First-principles data

[r2SCAN] GeS4Si (I-4, No. 82): computed Eg = 2.80 eV
[r2SCAN] strontium tin oxide (SrSnO3) (Imma, No. 74), [001], [100] shear strain component = +2.25%: strain energy per atom = 1.068 meV atom⁻¹, stress in shear = 1.180 GPa
[r2SCAN] NbPd2 (Immm, No. 71), biaxial ε∥ = -2%, (100) plane: mean atomic volume = 15.3 Å³ per atom
[N12-SX] CuGaHf2 (Fm-3m, No. 225): density of states within about 0.2 eV of the Fermi energy = 0.211 states/eV per atom
[optB86b-vdW] AlGaLiNaS4 (I-4, No. 82): mean atomic volume = 21.4 Å³ per atom
[r2SCAN] Ag2MgPbS4 (P-42m, No. 111): computed Eg = 0.00 eV
[PET-MAD-S 1.6 (machine-learned potential)] Al2BaMg6 (P4/mmm, No. 123): c44 = 36.16 GPa, Voigt-Reuss-Hill Poisson ratio ν_VRH = 0.252, longitudinal wave speed cL in a polycrystal = 5.168 km s⁻¹, transverse elastic wave velocity in the polycrystal = 2.977 km s⁻¹, Debye temperature (elastic) = 335.8 K
[HSE06] AlBP2 (P3m1, No. 156), under an applied pressure of 5 GPa: computed lowest direct bandgap = 2.280 eV